Cr2SiO5 (space group I41/amd), (001) surface / DFT-r2SCAN / E_vac − E_VBM 4.9 eV
PbPdTi (space group No. 42), (101) slab / DFT-r2SCAN (remark: may be polar) / specific surface energy 1.3 J/m^2